First-principles data

- In3P2As in I4/mmm, (100) slab, 7.8 Å thick: r²SCAN work function Φ 4.91 eV
- ZrTiGe2Si2 in C2, (100) slab, 6.6 Å thick: PBEsol work function Φ 4.16 eV
- TiNiGe in Pnma, (001) slab, 14.1 Å thick: vdW-DF-C09 work function Φ 3.67 eV
- VFe, (110)-oriented slab, approx. thickness 10 Å, Ti instead of the outermost V: PBEsol work function Φ 4.30 eV
- Ru2PAs in Pmn2_1, (100) slab, 4.8 Å thick: PBE work function Φ 4.68 eV
- MoCoNiCu in I-4m2, (100) surface, 3.6 Å film: PBE work function Φ 4.53 eV
- W, (001)-oriented slab, approx. thickness 8 Å, Ag instead of the outermost W: PBE+rVV10L work function Φ 4.39 eV
- HfWNi4, (100)-oriented slab, film thickness ca. 8 Å, Miller indices {001} in the underlying tetragonal lattice, Fe substitution at the outermost Ni positions: LDA work function Φ 4.14 eV